DFT (r2SCAN) predicts that Sn on As's site in cubic BAs [F-43m] (charge -1) has a Sn off-site displacement Δr of 0.00 Å. DFT (r2SCAN) gives Sn on In's site in bixbyite In2O3 [Ia-3] (S6-symmetric In site, charge +1) a Sn off-site displacement Δr of 0.00 Å.